First-principles data

At the r2SCAN+rVV10 level, a slab model of the monoclinic ZrO$_2$ (110) surface (P21/c, free-standing, 8 cation layers) (O → 2 F substitution, 2 per 39 Å² on each side) (remark: not checked against measurements) shows a cation Bader charge averaged over cation layer 1 on both sides (layer 1 = outermost) of 2.71 e, a cation Bader charge averaged over cation layer 2 on both sides (layer 1 = outermost) of 2.70 e, a cation Bader charge averaged over cation layer 3 on both sides (layer 1 = outermost) of 2.68 e and a cation Bader charge averaged over cation layer 4 on both sides (layer 1 = outermost) of 2.67 e.

According to transition-state theory on r2SCAN+rVV10, H2O adsorbed on a full inhibitor layer of (dimethylamino)trimethylsilane (bound by SiMe3(NMe2) + H* → SiC3H9* + C2H7N; 2.8 per nm²) on amorphous SiO2 with 4.1 OH per nm² (1.45 nm² cell, gas at 10 Pa) (remark: this method missed its lab check on layers' densities and losses; one patch of a glass that a learned potential made; the slab has a lower form) has a log10 θ$_{mol}$,eq (fractional, non-reactive) at 250 °C of -6.1.